Calculated properties

Calculations on the 121Sb Mössbauer spectrum of BiCdSb in P1 with r2SCAN+rVV10 yield a ⟨δ⟩ relative to InSb of -1.98 mm/s.
With r2SCAN+rVV10, we obtain for the 121Sb Mössbauer spectrum of AuCuBa2Sb2 in P-6m2 a ⟨δ⟩ relative to InSb of 1.38 mm/s.
Calculations on the 121Sb Mössbauer spectrum of SbO(SO4) in P-1 with r2SCAN meta-GGA yield a ⟨δ⟩ relative to InSb of -3.19 mm/s.
With r2SCAN meta-GGA, we obtain for the 121Sb Mössbauer spectrum of PdCoBaSb2 in P4/nmm a ⟨δ⟩ relative to InSb of 0.39 mm/s.
With r2SCAN+rVV10, we obtain for the 121Sb Mössbauer spectrum of GeSb3Te6 in P21/m a ⟨δ⟩ relative to InSb of -5.29 mm/s.
With r2SCAN meta-GGA, we obtain for the 121Sb Mössbauer spectrum of InRh4Sr2Sb3 in P-4m2 a ⟨δ⟩ relative to InSb of 1.80 mm/s.
With r2SCAN+rVV10, we obtain for the 121Sb Mössbauer spectrum of CaZnSb2 in I4/mmm a ⟨δ⟩ relative to InSb of -0.34 mm/s.
With r2SCAN+rVV10, we obtain for the 121Sb Mössbauer spectrum of Y4BiSb2As in P2/m a ⟨δ⟩ relative to InSb of 1.47 mm/s.
Calculations on the 121Sb Mössbauer spectrum of Rh3CoSb4 in Pm with r2SCAN meta-GGA yield a ⟨δ⟩ relative to InSb of 1.07 mm/s.
Calculations on the 121Sb Mössbauer spectrum of Sc4Sb2AsS in P2/m with r2SCAN meta-GGA yield a ⟨δ⟩ relative to InSb of 1.36 mm/s.
Calculations on the 121Sb Mössbauer spectrum of GaCa3Sb3 in Cmce with r2SCAN+rVV10 yield a ⟨δ⟩ relative to InSb of 1.03 mm/s.
Calculations on the 121Sb Mössbauer spectrum of Fe2VNbSb2 in Pm with r2SCAN meta-GGA yield a ⟨δ⟩ relative to InSb of 3.12 mm/s.
With r2SCAN+rVV10, we obtain for the 121Sb Mössbauer spectrum of Ba2Pd4BiSb3 in P-4m2 a ⟨δ⟩ relative to InSb of 0.62 mm/s.
Calculations on the 121Sb Mössbauer spectrum of Ba3SbP in Cmmm with r2SCAN+rVV10 yield a ⟨δ⟩ relative to InSb of 1.09 mm/s.
Calculations on the 121Sb Mössbauer spectrum of Ti2Co2BiSb in Pm with r2SCAN meta-GGA yield a ⟨δ⟩ relative to InSb of 3.03 mm/s.
Calculations on the 121Sb Mössbauer spectrum of Sr2Sb2S5 in Ima2 with r2SCAN+rVV10 yield a ⟨δ⟩ relative to InSb of -5.18 mm/s.
With r2SCAN+rVV10, we obtain for the 121Sb Mössbauer spectrum of Sr2Pd3BiSb4 in P-4m2 a ⟨δ⟩ relative to InSb of -0.14 mm/s.
With r2SCAN meta-GGA, we obtain for the 121Sb Mössbauer spectrum of PdRh3Ca2Sb4 in P-4m2 a ⟨δ⟩ relative to InSb of 1.60 mm/s.
With r2SCAN meta-GGA, we obtain for the 121Sb Mössbauer spectrum of PtPdLaSb2 in P4/nmm a ⟨δ⟩ relative to InSb of 0.83 mm/s.
Calculations on the 121Sb Mössbauer spectrum of Ni2NdSb2 in P4/nmm with r2SCAN meta-GGA yield a ⟨δ⟩ relative to InSb of 1.30 mm/s.
Calculations on the 121Sb Mössbauer spectrum of Pd4Ca2Sb3 in Cmce with r2SCAN meta-GGA yield a ⟨δ⟩ relative to InSb of 0.47 mm/s.
With r2SCAN+rVV10, we obtain for the 121Sb Mössbauer spectrum of La6Sb3Te2Se in C2/m a ⟨δ⟩ relative to InSb of 1.19 mm/s.
With r2SCAN meta-GGA, we obtain for the 121Sb Mössbauer spectrum of ZnPd4Ba2Sb3 in P-4m2 a ⟨δ⟩ relative to InSb of 1.03 mm/s.
With r2SCAN meta-GGA, we obtain for the 121Sb Mössbauer spectrum of BiRh2Ti2Sb in Pm a ⟨δ⟩ relative to InSb of 2.64 mm/s.
With r2SCAN meta-GGA, we obtain for the 121Sb Mössbauer spectrum of RhNi3Sr2Sb4 in P-4m2 a ⟨δ⟩ relative to InSb of 1.02 mm/s.
With r2SCAN meta-GGA, we obtain for the 121Sb Mössbauer spectrum of MoSb2Se in P21/c a ⟨δ⟩ relative to InSb of -1.57 mm/s.
With r2SCAN meta-GGA, we obtain for the 121Sb Mössbauer spectrum of RhFeSb6 in C2/m a ⟨δ⟩ relative to InSb of -0.61 mm/s.
Calculations on the 121Sb Mössbauer spectrum of CsRbEu2Sb2 in P4mm with r2SCAN+rVV10 yield a ⟨δ⟩ relative to InSb of 1.20 mm/s.
Calculations on the 121Sb Mössbauer spectrum of Pt3NiLa2Sb4 in P-4m2 with r2SCAN meta-GGA yield a ⟨δ⟩ relative to InSb of 0.94 mm/s.
With r2SCAN+rVV10, we obtain for the 121Sb Mössbauer spectrum of YScSb2 in Pmmn a ⟨δ⟩ relative to InSb of 1.36 mm/s.
Calculations on the 121Sb Mössbauer spectrum of Ba4Sb4Se11 in Pnnm with r2SCAN+rVV10 yield a ⟨δ⟩ relative to InSb of -4.56 mm/s.
With r2SCAN+rVV10, we obtain for the 121Sb Mössbauer spectrum of BaSbAs in Amm2 a ⟨δ⟩ relative to InSb of -1.38 mm/s.